O2 Pb1 in C2/m, monoclinic by r2SCAN -> vibrational free energy (50 K) 55 meV/atom, vibrational free energy (100 K) 52 meV/atom, vibrational free energy (200 K) 39 meV/atom, vibrational free energy (298 K) 18 meV/atom, vibrational free energy (600 K) -86 meV/atom, vibrational free energy (1000 K) -280 meV/atom
Pt2 Rb1 S3 in R$\bar{3}$m, rhombohedral by r2SCAN -> vibrational free energy (50 K) 36 meV/atom, vibrational free energy (100 K) 32 meV/atom, vibrational free energy (200 K) 12 meV/atom, vibrational free energy (298 K) -18 meV/atom, vibrational free energy (600 K) -151 meV/atom, vibrational free energy (1000 K) -386 meV/atom
Ho3ScO6 in R-3 by r2SCAN -> vibrational free energy (50 K) 60 meV/atom, vibrational free energy (100 K) 59 meV/atom, vibrational free energy (200 K) 49 meV/atom, vibrational free energy (298 K) 32 meV/atom, vibrational free energy (600 K) -58 meV/atom, vibrational free energy (1000 K) -235 meV/atom
Co1 Cr4 Ni1 S8 in F$\bar{4}$3m, cubic by r2SCAN -> vibrational free energy (50 K) 46 meV/atom, vibrational free energy (100 K) 45 meV/atom, vibrational free energy (200 K) 33 meV/atom, vibrational free energy (298 K) 13 meV/atom, vibrational free energy (600 K) -90 meV/atom, vibrational free energy (1000 K) -285 meV/atom